{"compound": "Sn6Rh4Y", "space_group": "I-42m, #121", "method": "r2SCAN meta-GGA", "electrons per atom (filled shells, Y 4d)": 1.9, "band centre from the Fermi level (filled shells, Y 4d) [eV]": -3.04, "electrons per atom (filled shells, Rh 4d)": 8.5, "band centre from the Fermi level (filled shells, Rh 4d) [eV]": -3.13, "electrons per atom (filled shells, Sn 5s)": 1.4, "band centre from the Fermi level (filled shells, Sn 5s) [eV]": -8.08}